Simulation summary

compound	symmetry	functional	B0 [GPa]
InSc₃CN	#164	DFT (r2SCAN)	103
Sr2LuWO6	C2/m	r2SCAN+U	155